Formula & Symmetry & System & Method & Remark & Result \\
\hline
Au$_4$In$_7$Bi & Amm2, orthorhombic & +2.4% biaxial strain in (100), no Poisson relaxation & DFT (PBE) & - & density of states within about 0.4 eV of the Fermi level 0.375 states/eV per atom; mean in-plane stress, positive in tension 2.580 GPa \\
ZrTiN2 & C2/m & -4.5% uniaxial strain along [001] & vdW-DF-cx & - & density of states within about 0.4 eV of the Fermi level 0.379 states/eV per atom \\
Hf5NbC6 & C2/m & +1% biaxial strain in the (001) plane & DFT (r2SCAN) & - & density of states within about 0.4 eV of the Fermi level 0.162 states/eV per atom; mean in-plane stress, positive in tension 5.766 GPa \\
Ti$_8$Al$_2$C$_3$N$_3$ & P3m1, trigonal & - & DFT (PBEsol) & - & density of states within about 0.4 eV of the Fermi level 0.429 states/eV per atom \\
CdMnTe$_2$ & Pmmm, orthorhombic & shear strain of +1.2% between the [010] and [100] directions & revTPSS & doubtful & density of states within about 0.4 eV of the Fermi level 0.185 states/eV per atom \\
W3MoSi8 & C2/m & - & DFT (PBE) & - & density of states within about 0.4 eV of the Fermi level 0.129 states/eV per atom \\
Nb2CuCo & P4/mmm & - & DFT (PBE) & - & density of states within about 0.4 eV of the Fermi level 0.978 states/eV per atom; largest spin moment on one atom 0.685 μB \\
CrMnB$_4$ & Pmmm, orthorhombic & in the unit cell of NbMnB$_4$ & DFT (PBEsol) & - & density of states within about 0.4 eV of the Fermi level 0.526 states/eV per atom; spin polarisation near the Fermi level 14.96 %; largest spin moment on one atom 2.243 μB \\
Ti$_3$V$_2$Si$_3$ & P6$_3$/mcm, hexagonal & biaxial ε$_∥$ = -1.5%, (10-10) plane & PW91 & - & density of states within about 0.4 eV of the Fermi level 0.662 states/eV per atom \\
TaNbMoSi6 & P2221 & P2221 order with 0% unlike pairs & DFT (PBE) & - & density of states within about 0.4 eV of the Fermi level 0.296 states/eV per atom; energy relative to the P2 order -5.768 meV/atom \\
Mo$_2$TiN$_3$ & P2/m, monoclinic & - & DFT (PBEsol) & - & density of states within about 0.4 eV of the Fermi level 0.618 states/eV per atom \\
W$_3$HfS$_4$Se$_4$ & P-6m2, hexagonal & - & DFT-LDA & - & density of states within about 0.4 eV of the Fermi level 0.183 states/eV per atom \\
HfZrTi2Si8 & Amm2 & +2% biaxial strain in the (001) plane, other dimensions held & DFT (PBEsol) & - & density of states within about 0.4 eV of the Fermi level 0.295 states/eV per atom; energy relative to the unstrained cell 13.73 meV/atom; mean in-plane stress, positive in tension 6.973 GPa \\
MgNiCr$_4$O$_8$ & F-43m, cubic & biaxial ε$_∥$ = +1.2%, (111) plane & DFT-LDA & doubtful & density of states within about 0.4 eV of the Fermi level 0.616 states/eV per atom; spin polarisation near the Fermi level 17.03 % \\
HfZrTi$_2$Ir$_4$Si$_4$ & Pm, monoclinic & shear strain of +1.5% between the [100] and [010] directions & RPBE & - & density of states within about 0.4 eV of the Fermi level 0.602 states/eV per atom \\
ordered FeS$_{0.5}$Se$_{0.5}$ & C222, orthorhombic & - & DFT-LDA & - & density of states within about 0.4 eV of the Fermi level 1.245 states/eV per atom; largest spin moment on one atom 2.360 μB \\
LaRh$_3$ & R-3m, rhombohedral & [11-20] axis strained by +2%, remaining dimensions unchanged & DFT (PBEsol) & - & density of states within about 0.4 eV of the Fermi level 0.966 states/eV per atom; energy relative to the unstrained cell 4.543 meV/atom; uniaxial stress, positive in tension 4.516 GPa \\
Zr$_4$SiC & Imma, orthorhombic & biaxial ε$_∥$ = +1.6%, (001) plane & DFT (PBE) & - & density of states within about 0.4 eV of the Fermi level 0.636 states/eV per atom \\
NbW3S7Se & P3m1 & -0.8% uniaxial strain along [11-20] & optB88-vdW & - & density of states within about 0.4 eV of the Fermi level 0.204 states/eV per atom \\
Mo$_2$Re$_2$S$_5$Se$_3$ & Pm, monoclinic & - & PBE+D3(BJ) & - & density of states within about 0.4 eV of the Fermi level 0.425 states/eV per atom \\
klockmannite copper(II) selenide & - & +2.4% biaxial strain in (0001), no Poisson relaxation & DFT-LDA & - & density of states within about 0.4 eV of the Fermi level 0.357 states/eV per atom; energy relative to the unstrained cell 15.37 meV/atom; mean in-plane stress, positive in tension 5.168 GPa \\
Ta$_4$Nb$_3$C$_7$ & R-3m, rhombohedral & - & DFT (PBE) & - & density of states within about 0.4 eV of the Fermi level 0.332 states/eV per atom \\
AgCu$_5$Sn$_2$ & Pm, monoclinic & +3% biaxial strain in (100), no Poisson relaxation & DFT (PBEsol) & - & density of states within about 0.4 eV of the Fermi level 0.270 states/eV per atom; energy relative to the unstrained cell 19.54 meV/atom; mean in-plane stress, positive in tension 6.875 GPa \\
KLuAg$_8$Sb$_4$ & C2/m, monoclinic & under 3 GPa & DFT (r2SCAN) & - & density of states within about 0.4 eV of the Fermi level 0.166 states/eV per atom \\
W3MoSe12 & P4/mmm & - & LAK & doubtful & density of states within about 0.4 eV of the Fermi level 0.638 states/eV per atom \\
VSn$_3$S$_7$Se & P3m1, trigonal & - & r2SCAN+rVV10 & - & density of states within about 0.4 eV of the Fermi level 0.190 states/eV per atom; spin polarisation near the Fermi level 79.76 %; largest spin moment on one atom 1.379 μB \\
Hf3Ti5N8 & Pmmm & -0.8% uniaxial strain along [100] & DFT (PBE) & - & density of states within about 0.4 eV of the Fermi level 0.417 states/eV per atom; energy relative to the unstrained cell 1.260 meV/atom; uniaxial stress, positive in tension -4.619 GPa \\
Si$_7$C & C2/m, monoclinic & biaxial ε$_∥$ = +1.5%, (001) plane & DFT (r2SCAN) & - & density of states within about 0.4 eV of the Fermi level 0.063 states/eV per atom; energy relative to the unstrained cell 5.843 meV/atom; mean in-plane stress, positive in tension 3.497 GPa \\
CaCu$_3$Os$_4$O$_{12}$ & Im-3, cubic & - & DFT (PBEsol) & - & density of states within about 0.4 eV of the Fermi level 0.790 states/eV per atom; spin polarisation near the Fermi level 1.04 %; largest spin moment on one atom 0.151 μB \\
Ti$_3$SiSe$_8$ & C2/m, monoclinic & - & DFT (PBEsol) & - & density of states within about 0.4 eV of the Fermi level 0.361 states/eV per atom \\
CaCo$_4$O$_8$ & R-3m, rhombohedral & under uniaxial strain of +2% in the [0001] direction & DFT (PBEsol) & doubtful & density of states within about 0.4 eV of the Fermi level 0.570 states/eV per atom \\
ZnSb$_2$P$_2$I$_2$ & R3m, rhombohedral & - & rVV10 & - & density of states within about 0.4 eV of the Fermi level 0.428 states/eV per atom \\